First-principles data

Compound & Space group & Case & Functional & Remark & Result \\
\hline
(110)-oriented Co4WTi5 surface & P4/mmm & t_film = 4.3 Å & PBEsol & - & work function Φ 4.14 eV \\
(110)-oriented Bi2SeO6 surface & Ccce & t_film = 10.7 Å & r2SCAN+D3(BJ)-ATM & - & EA 3.62 eV \\
(001)-oriented Cu5Pt4 surface & I4/mmm & t_film = 3.8 Å & r²SCAN & - & DOS within ~0.2 eV of EF 0.896 states/eV per atom \\
Hg3Cd4Se3Te4 & Cm & neutral tellurium vacancy (site 4 of 4), simulation box of 42 atoms & HSE06 & - & theoretical largest energy gap near the Fermi level 0.524 eV; theoretical E_gap (HOMO-LUMO) 0.524 eV \\
La4Ge3 & I-43d & neutral hydrogen interstitial, simulation box of 28 atoms & HSE06 & doubtful & DOS within ~0.4 eV of EF 0.365 states/eV per atom \\
(010)-oriented Cd3LiRbO4 surface & Cm & t_film = 7.3 Å & PBEsol & - & EA 3.66 eV \\
BaRh2GaAs & I4mm & (100) surface, 8.4 Å film & HISS & - & work function Φ 3.87 eV \\
CsK2RhO2 & I4/mmm & neutral K vacancy, 30-atom cell & PBEsol & - & total spin moment per cell 9 Bohr magnetons; highest spin moment of any atom 0.978 Bohr magnetons \\
(010)-oriented Ba2GeBi2 surface & C2/m & t_film = 9.2 Å & HSE06 & doubtful: it includes the strain energy of another functional's geometry & surface energy σ 0.47 J m-2 \\
CaH12O6Cl2 & P321 & neutral native hydrogen interstitial, simulation box of 42 atoms & LC-ωPBE & doubtful: the cell's symmetry or starting geometry may have kept it from a lower structure & theoretical largest energy gap near the Fermi level 7.691 eV; theoretical E_gap (HOMO-LUMO) 0.000 eV; total spin moment per cell 0.250 Bohr magnetons; highest spin moment of any atom 0.006 Bohr magnetons \\
Hg2K2SO3Cl4 & P2_1/m & - & TM & - & theoretical largest energy gap near the Fermi level 2.467 eV; theoretical E_gap (HOMO-LUMO) 2.467 eV \\
PbSnSSe & P21/m & Te substituting for Se, 1 in 8 & r²SCAN & doubtful: the cells may differ in a second way, such as a distortion that only some of them made, so their differences needn't come from the stated change & substitutional energy 0.43 eV \\
AlB2 & P6/mmm & (10-11) surface, 14.2 Å film & HISS & - & DOS within ~0.2 eV of EF 0.068 states/eV per atom \\
Zn4AgSr5 & P4/mmm & - & N12 & doubtful: it includes the strain energy of another functional's geometry & formation energy from the elements -0.06 eV/atom \\
Zr2Co3Si4 & Cmce & (110) surface, 7.2 Å film & HSE12 & - & theoretical band gap Eg 0.00 eV \\
Ga2RhLi & Fm-3m & neutral rhodium vacancy, simulation box of 64 atoms & r2SCAN+rVV10+SOC & - & DOS within ~0.4 eV of EF 0.330 states/eV per atom \\
(101)-oriented AlAu surface & P4/nmm & t_film = 8.8 Å & HSE06 & - & work function Φ 4.28 eV \\
(001)-oriented In6Co4Ca surface & I-42m & t_film = 9.5 Å & PBEsol & - & surface energy σ 1.41 J m-2 \\
Nb5Ta2N7 & P-6m2 & - & MACE-MPA-0 (machine-learned potential) & - & B0 405 GPa \\
Cu8YMg3 & P1 & neutral copper vacancy (site 3 of 4), relative to the pure elements, supercell of 36 atoms & MS-B86bl & doubtful: it includes the strain energy of another functional's geometry & E_form 1.24 eV \\
AgMgSr6 & I4/mmm & - & HSE06 & - & DOS within ~0.2 eV of EF 0.928 states/eV per atom \\
Mn2MgCl6 & C2/m & two-dimensional crystal, 2L & HSE06 & not the ground state & magnetic moment 1.11 μB/atom \\
In3GaTe2Se2 & Pm & - & MVS & - & CBM effective mass 0.27 m₀ \\
(001)-oriented Rh6IrFe2 surface & C2/m & t_film = 12.9 Å & r2SCAN+rVV10 & - & DOS within ~0.2 eV of EF 1.179 states/eV per atom; spin polarisation in the vicinity of the Fermi level 13.73 %; highest spin moment of any atom 3.421 Bohr magnetons \\